Simulation summary

Calculations on XeF₂ (space group I4/mmm) (+0.75% strain applied along the [001] axis) with mBEEF yield a conduction-band effective mass of 1.75 m0. Calculations on MgCdAgInS4 (space group Cm) (+5.4% shear strain between [001] and [010]) with HSE06 hybrid DFT yield an absorption edge at α = 10 μm⁻¹ of 3.830 eV, a reflectivity at 589 nm of 17.05 %, an index of refraction n for 589 nm light of 2.398, an optical extinction coefficient at a wavelength of 589 nm of 0.132, an index of refraction n for 193 nm light of 2.495 and an optical extinction coefficient at a wavelength of 193 nm of 1.341.